With r²SCAN, we obtain for Gd₂MoO₆ (I4₁/acd) a K0 of 120 GPa. With r²SCAN, we obtain for Al8CO4N4 (P1) an atomic volume of 11.1 Å³/atom. With r2SCAN+rVV10, we obtain for Ti₂Te₃ (R3̄) a formation enthalpy of -0.87 eV per atom. With r²SCAN, we obtain for Mg₂Ti₃Pd₁₇Au₆ (P1̄) a ρ of 12.18 g/cm^3, a decomposition energy (negative if stable) of 26 meV per atom, a cohesive energy of the solid of 4.31 eV per atom and a density of states at the Fermi level of 0.44 per eV per atom. Calculations on Co₂IrPd₆ (P3̄m1) with r²SCAN (remark: the magnetic order is undecided) yield a largest atomic magnetic moment of 2.14 μ_B, a magnetisation μ0M of 0.00 T, an abs(P(EF)) of 0.00 % and a min(E_non-FM) − EFM of -0.8 meV per magnetic atom. With r²SCAN, we obtain for YScN₂ (R3̄m) a formation enthalpy of -2.01 eV per atom. With r²SCAN, we obtain for strontium orthogermanate (Sr₂GeO₄) (Pnma) a ρ of 4.96 g/cm^3, a decomposition energy (negative if stable) of 23 meV per atom and a cohesive energy of the solid of 5.41 eV per atom. Calculations on the (106) surface of Ba3AgCdS3F3 (P-4m2) with r²SCAN (remark: may be polar) yield a specific surface energy of 0.54 J/m^2. Calculations on Lu₂ZnSe₄ (R3̄m) with HSE yield a calculated bandgap of 2.00 eV. With r²SCAN, we obtain for the (311) surface of NiGe2 (Cmce) (no spin) a work function φ of 4.69 eV. With the study of a defect (r2SCAN+rVV10, along one configuration coordinate), we obtain for a P_S center in LiCd₂Zn₂AlS₆ (P2₁) a Huang-Rhys factor of the defect of 13.1 and an acceptor emission bandwidth at RT of 0.34 eV. With r²SCAN, we obtain for Sc₄Nb₄F₂₇ (P1̄) a largest atomic magnetic moment of 0.77 μ_B, a magnetisation μ0M of 0.00 T and a min(E_non-FM) − EFM of -1 meV per magnetic atom.